Calculations on gas-phase ligand exchange between SiBr₂(CH₃)₂ and Al(CH₃)₃ to form SiBr(CH₃)₃ and Al(CH₃)₂Br with transition-state theory with Eckart tunneling on r2SCAN-D4//ωB97X-D3(BJ) (remark: not checked against measurements) yield a log10 of the high-pressure-limit rate constant (cm³ molecule⁻¹ s⁻¹) at 100 °C of -28.0, a log10 of the high-pressure-limit rate constant (cm³ molecule⁻¹ s⁻¹) at 200 °C of -25.4, a log10 of the high-pressure-limit rate constant (cm³ molecule⁻¹ s⁻¹) at 300 °C of -23.6 and a log10 of the high-pressure-limit rate constant (cm³ molecule⁻¹ s⁻¹) at 400 °C of -22.4. Calculations on gas-phase ligand exchange between GeH₄ and BCl₃ to form GeH₃Cl and BHCl₂ with transition-state theory with Eckart tunneling on PW6B95-D3(BJ)//ωB97X-D3(BJ) (remark: not checked against measurements) yield a log10 of the high-pressure-limit rate constant (cm³ molecule⁻¹ s⁻¹) at 100 °C of -27.2, a log10 of the high-pressure-limit rate constant (cm³ molecule⁻¹ s⁻¹) at 200 °C of -24.1, a log10 of the high-pressure-limit rate constant (cm³ molecule⁻¹ s⁻¹) at 300 °C of -22.1 and a log10 of the high-pressure-limit rate constant (cm³ molecule⁻¹ s⁻¹) at 400 °C of -20.6. With transition-state theory with Eckart tunneling on PBE0-D3(BJ)//ωB97X-D3(BJ), we obtain for the gas-phase ligand exchange TiHCl3 + SiH4 → TiH2Cl2 + SiH3Cl (remark: not checked against measurements) a log10 of the high-pressure-limit rate constant (cm³ molecule⁻¹ s⁻¹) at 100 °C of -25.7, a log10 of the high-pressure-limit rate constant (cm³ molecule⁻¹ s⁻¹) at 200 °C of -23.1, a log10 of the high-pressure-limit rate constant (cm³ molecule⁻¹ s⁻¹) at 300 °C of -21.4 and a log10 of the high-pressure-limit rate constant (cm³ molecule⁻¹ s⁻¹) at 400 °C of -20.2. Calculations on the homogeneous gas-phase protolytic reaction between MoF₆ and CH₃CH₂OH producing Mo(CH₃CH₂O)F₅ and HF with transition-state theory with Eckart tunneling on PW6B95-D3(BJ)//ωB97X-D3(BJ) (remark: the same calculation in ωB97M-V missed its lab check on rates) yield a log10 of the high-pressure-limit rate constant (cm³ molecule⁻¹ s⁻¹) at 100 °C of -20.3, a log10 of the high-pressure-limit rate constant (cm³ molecule⁻¹ s⁻¹) at 200 °C of -19.1, a log10 of the high-pressure-limit rate constant (cm³ molecule⁻¹ s⁻¹) at 300 °C of -18.3 and a log10 of the high-pressure-limit rate constant (cm³ molecule⁻¹ s⁻¹) at 400 °C of -17.8. Calculations on the homogeneous gas-phase protolytic reaction between BI₂CH₃ and HI producing BI₃ and CH₄ with transition-state theory with Eckart tunneling on PBE0-D3(BJ)//ωB97X-D3(BJ) (remark: the same calculation in ωB97M-V missed its lab check on rates) yield a log10 of the high-pressure-limit rate constant (cm³ molecule⁻¹ s⁻¹) at 100 °C of -27.7, a log10 of the high-pressure-limit rate constant (cm³ molecule⁻¹ s⁻¹) at 200 °C of -24.9, a log10 of the high-pressure-limit rate constant (cm³ molecule⁻¹ s⁻¹) at 300 °C of -23.0 and a log10 of the high-pressure-limit rate constant (cm³ molecule⁻¹ s⁻¹) at 400 °C of -21.6. Calculations on the gas-phase oxidative addition WCp2 + H2 → WH2Cp2 with transition-state theory with Eckart tunneling on PBE0-D3(BJ)//ωB97X-D3(BJ) (remark: the same calculation in ωB97M-V missed its lab check on rates; spin-contaminated; needs a change of spin, so may be far slower; another path, which needs no crossing of spins, may set the rate; may be far slower at low pressure; strong spin-orbit coupling is left out) yield a log10 of the high-pressure rate constant k∞ (cm³ molecule⁻¹ s⁻¹) on the singlet potential energy surface at T = 100 °C of -16.6, a log10 of the high-pressure rate constant k∞ (cm³ molecule⁻¹ s⁻¹) on the singlet potential energy surface at T = 200 °C of -15.3, a log10 of the high-pressure rate constant k∞ (cm³ molecule⁻¹ s⁻¹) on the singlet potential energy surface at T = 300 °C of -14.5 and a log10 of the high-pressure rate constant k∞ (cm³ molecule⁻¹ s⁻¹) on the singlet potential energy surface at T = 400 °C of -13.9. With transition-state theory with Eckart tunneling on PW6B95-D3(BJ)//ωB97X-D3(BJ), we obtain for the homogeneous gas-phase protolytic reaction between Si(CH₃)(OCH₃)₃ and CH₃OH producing Si(OCH₃)₄ and CH₄ (remark: the same calculation in ωB97M-V missed its lab check on rates) a log10 of the high-pressure-limit rate constant (cm³ molecule⁻¹ s⁻¹) at 100 °C of -37.8, a log10 of the high-pressure-limit rate constant (cm³ molecule⁻¹ s⁻¹) at 200 °C of -33.2, a log10 of the high-pressure-limit rate constant (cm³ molecule⁻¹ s⁻¹) at 300 °C of -30.1 and a log10 of the high-pressure-limit rate constant (cm³ molecule⁻¹ s⁻¹) at 400 °C of -27.8. With transition-state theory with Eckart tunneling on PBE0-D3(BJ)//ωB97X-D3(BJ), we obtain for the oxo-transfer reaction RhH(CO)₃ + N₂O → RhH(O)(CO)₃ + N₂ in the gas phase (remark: the same calculation in ωB97M-V missed its lab check on rates; part of the path wasn't followed, so the barrier may be higher; a far lower saddle may exist) a log10 of the high-pressure-limit rate constant (cm³ molecule⁻¹ s⁻¹) at 100 °C of -42.5, a log10 of the high-pressure-limit rate constant (cm³ molecule⁻¹ s⁻¹) at 200 °C of -36.1, a log10 of the high-pressure-limit rate constant (cm³ molecule⁻¹ s⁻¹) at 300 °C of -32.0 and a log10 of the high-pressure-limit rate constant (cm³ molecule⁻¹ s⁻¹) at 400 °C of -29.0. With transition-state theory with Eckart tunneling on PBE0-D3(BJ)//ωB97X-D3(BJ), we obtain for the gas-phase silylation Mo(CH2CHCH2)4 + SiH4 → Mo(CH2CHCH2)3(SiH3) + CH3CHCH2 (remark: not checked against measurements; part of the path wasn't followed, so the barrier may be higher) a log10 of the high-pressure-limit rate constant (cm³ molecule⁻¹ s⁻¹) at 100 °C of -25.0, a log10 of the high-pressure-limit rate constant (cm³ molecule⁻¹ s⁻¹) at 200 °C of -22.4, a log10 of the high-pressure-limit rate constant (cm³ molecule⁻¹ s⁻¹) at 300 °C of -20.7 and a log10 of the high-pressure-limit rate constant (cm³ molecule⁻¹ s⁻¹) at 400 °C of -19.4. Calculations on the gas-phase oxidative addition Rh(EtCp) + CH3OH → RhH(CH3O)(EtCp) with transition-state theory with Eckart tunneling on ωB97M-V//ωB97X-D3(BJ) (remark: this method missed its lab check on rates; needs a change of spin, so may be far slower; another path, which needs no crossing of spins, may set the rate; may be far slower at low pressure) yield a log10 of the high-pressure rate constant k∞ (cm³ molecule⁻¹ s⁻¹) on the singlet potential energy surface at T = 100 °C of -17.5, a log10 of the high-pressure rate constant k∞ (cm³ molecule⁻¹ s⁻¹) on the singlet potential energy surface at T = 200 °C of -17.2, a log10 of the high-pressure rate constant k∞ (cm³ molecule⁻¹ s⁻¹) on the singlet potential energy surface at T = 300 °C of -16.9 and a log10 of the high-pressure rate constant k∞ (cm³ molecule⁻¹ s⁻¹) on the singlet potential energy surface at T = 400 °C of -16.7. Calculations on the homogeneous gas-phase protolytic reaction between SiF₄ and H₂O₂ producing SiF₃OOH and HF with transition-state theory with Eckart tunneling on PBE0-D3(BJ)//ωB97X-D3(BJ) (remark: the same calculation in ωB97M-V missed its lab check on rates) yield a log10 of the high-pressure-limit rate constant (cm³ molecule⁻¹ s⁻¹) at 100 °C of -29.1, a log10 of the high-pressure-limit rate constant (cm³ molecule⁻¹ s⁻¹) at 200 °C of -25.8, a log10 of the high-pressure-limit rate constant (cm³ molecule⁻¹ s⁻¹) at 300 °C of -23.6 and a log10 of the high-pressure-limit rate constant (cm³ molecule⁻¹ s⁻¹) at 400 °C of -22.0. With transition-state theory with Eckart tunneling on PW6B95-D3(BJ)//ωB97X-D3(BJ), we obtain for gas-phase ligand exchange between MoI₄ and Zn(C₂H₅)₂ to form Mo(C₂H₅)I₃ and Zn(C₂H₅)I (remark: not checked against measurements; overstated, as the saddle lies below the reactants) a log10 of the high-pressure-limit rate constant (cm³ molecule⁻¹ s⁻¹) at 100 °C of -13.1, a log10 of the high-pressure-limit rate constant (cm³ molecule⁻¹ s⁻¹) at 200 °C of -13.7, a log10 of the high-pressure-limit rate constant (cm³ molecule⁻¹ s⁻¹) at 300 °C of -14.0 and a log10 of the high-pressure-limit rate constant (cm³ molecule⁻¹ s⁻¹) at 400 °C of -14.2. With transition-state theory with Eckart tunneling on PBE0-D3(BJ)//ωB97X-D3(BJ), we obtain for gas-phase ligand exchange between ZrHCl₃ and SiH₄ to form ZrH₂Cl₂ and SiH₃Cl (remark: not checked against measurements) a log10 of the high-pressure-limit rate constant (cm³ molecule⁻¹ s⁻¹) at 100 °C of -26.5, a log10 of the high-pressure-limit rate constant (cm³ molecule⁻¹ s⁻¹) at 200 °C of -23.6, a log10 of the high-pressure-limit rate constant (cm³ molecule⁻¹ s⁻¹) at 300 °C of -21.8 and a log10 of the high-pressure-limit rate constant (cm³ molecule⁻¹ s⁻¹) at 400 °C of -20.5. Calculations on the protolysis WO₂Cl₂ + CH₃CH(CH₃)OH → WO₂(CH₃CH(CH₃)O)Cl + HCl (gas phase) with transition-state theory with Eckart tunneling on r2SCAN-D4//ωB97X-D3(BJ) (remark: the same calculation in ωB97M-V missed its lab check on rates) yield a log10 of the high-pressure-limit rate constant (cm³ molecule⁻¹ s⁻¹) at 100 °C of -15.7, a log10 of the high-pressure-limit rate constant (cm³ molecule⁻¹ s⁻¹) at 200 °C of -15.6, a log10 of the high-pressure-limit rate constant (cm³ molecule⁻¹ s⁻¹) at 300 °C of -15.6 and a log10 of the high-pressure-limit rate constant (cm³ molecule⁻¹ s⁻¹) at 400 °C of -15.6. Calculations on the gas-phase reaction HfCl4 + Si(OH)3(Si(OH)3) → Hf(Si(OH)3)Cl3 + SiCl(OH)3 (second reactant: a molecular model of an oxygen vacancy, which is an Si-Si bond; surface modeled: silica) with transition-state theory with Eckart tunneling on PBE0-D3(BJ)//ωB97X-D3(BJ) (remark: not checked against measurements; the pair has a much lower bound form, so the molecule may stay on the site instead; another of the model's groups binds in the highest saddle, which may lie too low; a lower saddle may exist; the pair may be trapped as a complex) yield a log10 of the high-pressure-limit rate constant (cm³ molecule⁻¹ s⁻¹) at 100 °C of -24.6, a log10 of the high-pressure-limit rate constant (cm³ molecule⁻¹ s⁻¹) at 200 °C of -22.8, a log10 of the high-pressure-limit rate constant (cm³ molecule⁻¹ s⁻¹) at 300 °C of -21.6 and a log10 of the high-pressure-limit rate constant (cm³ molecule⁻¹ s⁻¹) at 400 °C of -20.7. With transition-state theory with Eckart tunneling on r2SCAN-D4//ωB97X-D3(BJ), we obtain for the gas-phase protolysis TaCp(CO)4 + N₂H₄ → Ta(NH₂NH)(CO)₄ + CpH (remark: the same calculation in ωB97M-V missed its lab check on rates) a log10 of the high-pressure-limit rate constant (cm³ molecule⁻¹ s⁻¹) at 100 °C of -28.9, a log10 of the high-pressure-limit rate constant (cm³ molecule⁻¹ s⁻¹) at 200 °C of -26.0, a log10 of the high-pressure-limit rate constant (cm³ molecule⁻¹ s⁻¹) at 300 °C of -24.1 and a log10 of the high-pressure-limit rate constant (cm³ molecule⁻¹ s⁻¹) at 400 °C of -22.7.